DFT results

Q: What does r²SCAN give for Ge2Si3 (P63/mmc)?
A: The volume is 18.5 Å³ per atom.

Q: What does PET-MAD-S 1.6 (machine-learned potential) give for AlNb2W3 (P2/m)?
A: The volume is 16.3 Å³ per atom.